Simulation summary

Task: estimate the HSE06 hybrid DFT result for a Ga atom occupying an Al lattice site (Ga_Al) (site 2 of 2) in Ag3Al2Cu (P3m1, trigonal) (1 in 8).
Answer: density of states N(E) averaged over approximately E_F ± 0.4 eV 0.246 states/eV per atom

Q: What does r2SCAN meta-GGA give for neutral Ca on the In site (Ca_In) (6-fold site) in CaIn6Pd6 (C2/m, monoclinic) (26-atom cell)?
A: The density of states N(E) averaged over approximately E_F ± 0.4 eV is 0.445 states/eV per atom.

Task: estimate the AM05 result for a neutral vacancy on the Rh sublattice (v_Rh) in RhSbV (F-43m, cubic) (24-atom cell).
Answer: density of states N(E) averaged over approximately E_F ± 0.4 eV 0.801 states/eV per atom, spin polarization near E_F 67.56 %, net spin magnetic moment per cell 8.998 μ_B and largest local spin magnetic moment μ_spin 1.946 μ_B

Q: What does r²SCAN+SOC give for CuPt9Zn2 (P4/mmm, tetragonal)?
A: The density of states N(E) averaged over approximately E_F ± 0.4 eV is 0.741 states/eV per atom.

Task: estimate the r2SCAN meta-GGA result for Al3Au2HfPtTi2 (Amm2, orthorhombic).
Answer: density of states N(E) averaged over approximately E_F ± 0.4 eV 0.451 states/eV per atom

Task: estimate the DFT (PBEsol) result for Au4NiPdSn8 (C2/m, monoclinic).
Answer: density of states N(E) averaged over approximately E_F ± 0.4 eV 0.419 states/eV per atom and ΔE_mix vs. R-3m PdAu2Sn4 and R-3m NiAu2Sn4 1.583 meV per atom

Q: What does OFR2 give for Au3GeSn4Sr2 (C222, orthorhombic)?
A: The density of states N(E) averaged over approximately E_F ± 0.4 eV is 0.347 states/eV per atom.

Task: estimate the vdW-DF3-opt1 result for a neutral vacancy on the Zn sublattice (V_Zn) in CNi6Zn2 (Fm-3m, cubic) (36-atom cell).
Answer: density of states N(E) averaged over approximately E_F ± 0.4 eV 0.832 states/eV per atom

Task: estimate the r2SCAN meta-GGA result for neutral Co on the S site (Co_S) in cobalt disulphide (Pa-3, cubic) (24-atom cell).
Answer: density of states N(E) averaged over approximately E_F ± 0.4 eV 0.332 states/eV per atom, net spin magnetic moment per cell 11 μ_B and largest local spin magnetic moment μ_spin 2.335 μ_B

Task: estimate the HSE06 hybrid DFT result for a Lu atom occupying a Ho lattice site (Lu_Ho) in AuHoNi4 (F-43m, cubic) (1 in 4) (remark: doubtful: the cell isn't fully relaxed).
Answer: density of states N(E) averaged over approximately E_F ± 0.4 eV 0.614 states/eV per atom, spin polarization near E_F -70.41 %, net spin magnetic moment per cell 18.62 μ_B and largest local spin magnetic moment μ_spin 3.649 μ_B

Task: estimate the AM05 result for Pd3PtSi4 (Pm).
Answer: density of states N(E) averaged over approximately E_F ± 0.4 eV 0.277 states/eV per atom

Q: What does r2SCAN meta-GGA give for a Hf atom occupying a Nb lattice site (Hf_Nb) in C4CrNbTa2 (R3m, rhombohedral) (1 in 4)?
A: The density of states N(E) averaged over approximately E_F ± 0.4 eV is 0.296 states/eV per atom, the spin polarization near E_F is 2.27 %, the net spin magnetic moment per cell is 9.155 μ_B and the largest local spin magnetic moment μ_spin is 2.281 μ_B.